First-principles data

Crystal & Space group & Method & Remark & Formation energy [eV/atom] \\
\hline
Ag₂YAl & Fm3̄m, no. 225 & mBEEF & doubtful: it includes the strain energy of another functional's geometry & -0.4 \\